{"compound": "AuSr₂", "space_group": "I4/mcm", "system": "neutral interstitial N atom, 24-site supercell", "method": "r²SCAN+D4", "density of states within about 0.4 eV of the Fermi energy [states/eV per atom]": 0.625}
{"compound": "ordered Zr₀.₅Ti₀.₅Te₂", "space_group": "P2/m", "system": "Ga substitutional on Ti, 1 out of 4", "method": "LDA", "density of states within about 0.4 eV of the Fermi energy [states/eV per atom]": 0.449}
{"compound": "Ga₃Zn₃Zr₂", "space_group": "Pmmm", "system": "Tl substitutional on Ga (next to 2 Ga, 6 Zn and 4 Zr), 1 out of 12", "method": "r2SCAN", "density of states within about 0.4 eV of the Fermi energy [states/eV per atom]": 0.246}
{"compound": "NbSi2C3", "space_group": "Cm", "method": "TM", "density of states within about 0.4 eV of the Fermi energy [states/eV per atom]": 0.376}
{"compound": "PdFeSb₄", "space_group": "P2₁/c", "method": "PBEsol", "density of states within about 0.4 eV of the Fermi energy [states/eV per atom]": 0.662}
{"compound": "Cu₂SrO₃", "space_group": "Cmmm", "system": "N substitutional on O (3-fold site), 1 out of 18", "method": "r2SCAN", "density of states within about 0.4 eV of the Fermi energy [states/eV per atom]": 0.323}
{"compound": "A15 V3Ge", "space_group": "Pm-3n", "system": "Sb substituting for Ge, 1 in 8", "method": "r2SCAN", "density of states within about 0.4 eV of the Fermi energy [states/eV per atom]": 1.137}
{"compound": "Cu₂NiSr", "space_group": "R3m", "system": "neutral missing Cu atom (site 2 of 2), 32-site supercell", "method": "r2SCAN", "density of states within about 0.4 eV of the Fermi energy [states/eV per atom]": 0.513}
{"compound": "HfNb2IrO8", "space_group": "Cmmm", "system": "neutral O interstitial, 24-atom cell", "method": "r2SCAN", "density of states within about 0.4 eV of the Fermi energy [states/eV per atom]": 0.037}
{"compound": "Mn3Pt", "space_group": "Pm-3m", "system": "Ru substituting for Mn, 4.17% Ru", "method": "r2SCAN", "remark": "doubtful", "density of states within about 0.4 eV of the Fermi energy [states/eV per atom]": 0.945, "near-E_F spin polarization [%]": 13.06, "maximum spin magnetic moment on a single atom [Bohr magnetons]": 3.488}
{"compound": "NiMn₂Ge", "space_group": "P4/mmm", "method": "r2SCAN", "density of states within about 0.4 eV of the Fermi energy [states/eV per atom]": 0.615, "near-E_F spin polarization [%]": -18.80, "maximum spin magnetic moment on a single atom [Bohr magnetons]": 3.755}
{"compound": "GaCoMn₂", "space_group": "F-43m", "system": "Ge substitutional on Co, 1 out of 8", "method": "r2SCAN", "density of states within about 0.4 eV of the Fermi energy [states/eV per atom]": 0.394, "near-E_F spin polarization [%]": -11.84, "M_tot per cell [Bohr magnetons]": 68.9, "maximum spin magnetic moment on a single atom [Bohr magnetons]": 3.884}